Within PBEsol, EuSc2O4I in P4/mmm is found to have a formation energy of -2.98 eV per atom.

AuInTe2 in R3m, rhombohedral was studied in PBEsol+D3(BJ), where its formation energy equals -0.04 eV per atom.

Within PET-MAD-S 1.6 (machine-learned potential), AgTl2AsTe2 in I-4m2, tetragonal is found to have a formation energy of -0.11 eV per atom.

Within optB88-vdW, BaGe2O5 in C2/c, monoclinic (remark: doubtful: it includes the strain energy of another functional's geometry) is found to have a formation energy of -2.08 eV per atom.

Within PET-MAD-S 1.6 (machine-learned potential), ordered Mg0.4Zn0.6Se in R3m, rhombohedral is found to have a formation energy of -1.10 eV per atom.

Within LDA, Mg2CdSn2Te5 in R3m, rhombohedral is found to have a formation energy of -0.37 eV per atom.

ScPt2In in I-4m2, tetragonal was studied in HSE06, where its formation energy equals -1.04 eV per atom.

Within PET-OMAD-S (machine-learned potential), NaLiSrBr4 in Cm is found to have a formation energy of -1.88 eV per atom.

Y3HfAl8 in P3m1, trigonal was studied in r²SCAN+SOC, where its formation energy equals -0.54 eV per atom.

Within PBEsol, ordered RbNaSe0.5Te0.5 in P4mm, tetragonal is found to have a formation energy of -1.03 eV per atom.

Hf2NbV5S12 in P1, triclinic was studied in HSE06, where its formation energy equals -1.12 eV per atom.

In5N3P2 in R3m, rhombohedral was studied in HSE06, where its formation energy equals 0.10 eV per atom.

NaHgSbS4 in I-4, tetragonal was studied in MACE-MPA-0 (machine-learned potential), where its formation energy equals -0.33 eV per atom.

ordered Sn0.1Si0.3Ge0.6 in Cm, monoclinic was studied in HSE06, where its formation energy equals 0.05 eV per atom.

Within RPA@r²SCAN, BaS2 in Immm is found to have a formation energy of -1.75 eV per atom.

Within HSE06, Cu2InScSe3S in P1 is found to have a formation energy of -0.91 eV per atom.

Within HSE06, IrCu3 in Pmm2, orthorhombic (remark: doubtful: it includes the strain energy of another functional's geometry) is found to have a formation energy of 0.13 eV per atom.

Within PBEsol, CuRhSe2 in R-3m is found to have a formation energy of -0.16 eV per atom.

Within HSE06, Nb4W5 in P-3m1, trigonal is found to have a formation energy of -0.06 eV per atom.

SrZnGa2O5 in C2, monoclinic was studied in LDA (remark: doubtful: it includes the strain energy of another functional's geometry), where its formation energy equals -2.13 eV per atom.

Within PBEsol, MnGa2O4 in I-4, tetragonal is found to have a formation energy of -1.66 eV per atom.

CaMg5Se6 in Cm was studied in PBEsol, where its formation energy equals -1.29 eV per atom.

Rb2AuI in P4/mmm was studied in r²SCAN, where its formation energy equals -1.05 eV per atom.

Within PBEsol, BaAlInO4 in P63 is found to have a formation energy of -2.42 eV per atom.